Computed values

gas-phase dissociative electron attachment e⁻ + Ga(OMe) → Ga + OCH3⁻ by CCSD(T)//ωB97X-D3(BJ) (remark: not checked against measurements) → thermochemical threshold energy at 0 K 2.60 eV